First-principles data

Formula; Space group; Case; Functional; Mean atomic volume [Å³ per atom]
triclinic Pb15OsTe24; P1; -; r2SCAN+rVV10; 33.4
tetragonal ordered In0.5Al0.5Se; I4/mcm; -; r2SCAN+rVV10; 25.1
Ba3Au4Sb4; Immm; -; r2SCAN+rVV10; 27.4
HgCTe; Cmcm; no spin; r2SCAN+rVV10; 24.3
Ca4P2O; I4/mmm; no spin; r2SCAN meta-GGA; 21.6
trigonal Tb5Ge3C; P-31m; spin polarization neglected; r2SCAN meta-GGA; 23.4
LaBiS3; Pnma; -; r2SCAN+rVV10; 25.3
orthorhombic LaAuZn3; Cmcm; -; r2SCAN meta-GGA; 20.0
LiSc6Ir5; Immm; -; r2SCAN meta-GGA; 16.8
triclinic BiCu16In8Al7Se16S16; P1; -; r2SCANh; 21.7
monoclinic Ag8Cd4PdGe3Te12Se4; Cm; -; r2SCAN+rVV10; 29.8
monoclinic AgAuGa2Te2Se2; C2; -; r2SCAN+rVV10; 27.0
trigonal Li2BaMg(PO4)2; P-3; -; HSE06 hybrid DFT; 11.2
orthorhombic RhSnTe; Pbca; -; r2SCAN meta-GGA; 22.3
hexagonal CoAl6Si2; P-62m; -; r2SCAN meta-GGA; 15.1
orthorhombic Li2CdGeSe4; Pmn21; -; r2SCAN+rVV10; 24.3